formula & space group & system & method & remark & result \\
\hline
Fe₂P₂O₇ & C2/m & +0.5% uniaxial strain along [010] & MACE-MPA-0 (machine-learned potential) & doubtful: it relaxed to a cell whose proportions differ from the given one's by over 8% & energy relative to the unstrained structure 0.084 meV/atom; uniaxial stress (+ tensile, − compressive) 0.489 GPa \\
La₃YLu₂O₉ (lanthanum yttrium lutetium oxide) & P3m1 & +0.5% uniaxial strain along [0001] & MACE-MPA-0 (machine-learned potential) & - & energy relative to the unstrained structure 0.127 meV/atom; uniaxial stress (+ tensile, − compressive) 0.552 GPa \\
W₂SO₅ & P4mm & +2.4% shear strain between [001] and [110] & PET-OMat-S (machine-learned potential) & - & energy relative to the unstrained structure 0.252 meV/atom; shear stress 0.144 GPa \\
zircon VScO₄ & - & +1% biaxial strain in the (001) plane & PBEsol & - & energy relative to the unstrained structure 1.816 meV/atom; mean biaxial stress (tension positive) 2.633 GPa \\
KNdO₂ (potassium neodymium oxide) & R3̄m & +1.5% biaxial strain in the (10-10) plane, other dimensions held & MACE-MPA-0 (machine-learned potential) & - & energy relative to the unstrained structure 4.037 meV/atom; mean biaxial stress (tension positive) 2.267 GPa \\
Hf4CoNi3Ge4 & I-42m & +2% biaxial strain in the (001) plane & PET-OMat-S (machine-learned potential) & - & energy relative to the unstrained structure 6.492 meV/atom; mean biaxial stress (tension positive) 3.134 GPa \\
CaSnCl₄ (calcium tin chloride) & C2/m & +2.4% biaxial strain in the (100) plane & rev-vdW-DF2 & - & energy relative to the unstrained structure 4.256 meV/atom; mean biaxial stress (tension positive) 1.085 GPa \\
orthorhombic Bi₂Se₃ & Pnma & -1.5% uniaxial strain along [010] & PET-OMat-S (machine-learned potential) & - & energy relative to the unstrained structure 1.007 meV/atom; uniaxial stress (+ tensile, − compressive) -0.732 GPa \\